{"formula": "α-cristobalite SiO2(101) with 4.9 single silanols per nm²", "case": "surface O atom (bonded to H and Si, and to Zr of the adsorbate; donating an H bond to O; level with the adsorbate-free surface's top heavy atom) beside the adsorbed product of the step O-SiMe3* + ZrCl4 → O-ZrCl3* + SiMe3Cl (earlier: SiMe3(NMe2) binds at O-H and loses NMe2 as HNMe2), coverage 0.61 per nm²", "xc": "r2SCAN on r2SCAN+rVV10 geometries", "remark": "the product may have lower forms", "Q_Bader of O (ground state) [e]": -1.48, "atoms-in-molecules (AIM) charge on O with the core vacancy present and its charge counted [e]": -0.92}
{"formula": "Nb", "sg": "Im-3m", "case": "free-standing 1.15 nm thick (111) film, 12 atomic layers, 300 K, current along [10-1]", "xc": "PBEsol + non-self-consistent spin-orbit coupling on rescaled r2SCAN geometries", "remark": "not checked against measurements; functionals differ widely on its moments", "G_ball/W [G₀/nm]": 7.91, "ballistic conductance per unit cross-sectional area [×10¹⁵ S/m²]": 0.539, "ballistic conductance per unit area relative to bulk": 0.282, "electrical conductivity normalized to the bulk value for the same constant relaxation time": 0.109}
{"formula": "monoclinic HfO2", "sg": "P2_1/c, No. 14", "case": "Mo_Hf defect, charge -2, spin 1, about C1 symmetry, nucleus: Hf with 7 O at 1.99 to 2.28 Å, 3.93 Å from the atom with the most spin", "xc": "r2SCAN on HSE06 geometries", "remark": "hardly checked against measurements for such a metal; this charge is never the stable one; the isotropic part lacks core polarization", "A_iso(¹⁷⁷Hf) [MHz]": 5.09, "axial part (A∥ − A_iso)/2 of the ¹⁷⁷Hf hyperfine tensor [MHz]": 0.31}
{"formula": "reaction Ti(CH3CH(CH3)O)(CH3C(CH3)O)* → Ti(CH3CH(CH3)O)* + CH3C(CH3)O* on Si-terminated C49-TiSi2(021) (axes a < c < b)", "xc": "rev-vdW-DF2", "remark": "this method missed its lab check; the surface itself rearranges", "ETS − EIS, with the adsorbed reactant as initial state [eV]": 1.06}
{"formula": "WSi2", "sg": "I4/mmm", "case": "randomly placed Ge atoms on Si sites, 5.8 per 100 lattice sites, or 9% of the Si sites", "xc": "DFT-PBEsol", "N(EF) [states/(eV atom)]": 0.096}
{"formula": "substitutional Cl on the O site in amorphous In-Zn-O (In:Zn = 1:3)", "case": "at the oxygen position bound to zinc at 1.95, 1.98 and 2.01 Å and to indium at 2.22 Å before defect formation", "xc": "HSE06 (relaxed in HSE06)", "remark": "a learned potential made the glass; not checked against measurements; one site in one model", "incorporation energy of ½Cl2 into the O vacancy (initial charge 0, final charge +1, Fermi energy at the CBM, negative if exothermic) [eV]": -2.07}
{"formula": "Si-I", "case": "Ni_Si defect, global-minimum configuration found for each charge state", "lab value": "Si (Fd-3m): defect level above the valence band = 0.17 eV (single crystal, for Ni, donor, substitutional, DLTS)", "xc": "DFT-r2SCAN", "remark": "the spin is unsure", "charge-state transition level (+/0) referenced to the VBM [eV]": 0.07, "pressure coefficient of the (+1/0) charge transition level with respect to the valence band edge [meV/GPa]": -9, "shift per unit pressure of the (+1/0) trap depth measured from the conduction band edge, EC − ET [meV/GPa]": -8}
{"formula": "Hf(OtBu)4 adsorbed on hydroxylated α-Al2O3(0001), with 15.3 bridging OH per nm²", "case": "not dissociated, surface concentration 0.73E14 cm-2", "xc": "RPBE-D3//r2SCAN+rVV10", "remark": "not checked against measurements", "Ead (negative values indicate attraction to the surface) [eV]": -1.22}